{"formula": "NbMo2Se4Te2", "sg": "P-6m2", "case": "+1.6% uniaxial strain along [11-20]", "xc": "r2SCAN+D3(BJ)", "cell volume per atom [A^3/atom]": 23.1}
{"formula": "InY₂Zn₂", "sg": "P4/mbm", "xc": "DFT-HSE06", "cell volume per atom [A^3/atom]": 23.1}